## Ba2Sm2MnFe2ScO11 in P21
r2SCAN results
maximum altermagnetic spin splitting: 0.01 eV
average altermagnetic (AM) splitting of opposite-spin bands: 0.003 eV
energy of the lowest non-altermagnetic order relative to the lowest altermagnetic order: 5.4 meV per magnetic atom

## InVI3 in R3c
r2SCAN+U+rVV10 results
maximum altermagnetic spin splitting: 0.10 eV
average altermagnetic (AM) splitting of opposite-spin bands: 0.019 eV
energy of the lowest non-altermagnetic order relative to the lowest altermagnetic order: 3.2 meV per magnetic atom

## LiMnMoO4F in C2/c
r2SCAN results
maximum altermagnetic spin splitting: 0.29 eV
average altermagnetic (AM) splitting of opposite-spin bands: 0.080 eV
energy of the lowest non-altermagnetic order relative to the lowest altermagnetic order: 1.1 meV per magnetic atom

## BaCuO2 (barium cuprate) in Pnma
r2SCAN+U results
maximum altermagnetic spin splitting: 0.06 eV
average altermagnetic (AM) splitting of opposite-spin bands: 0.006 eV
energy of the lowest non-altermagnetic order relative to the lowest altermagnetic order: 1.0 meV per magnetic atom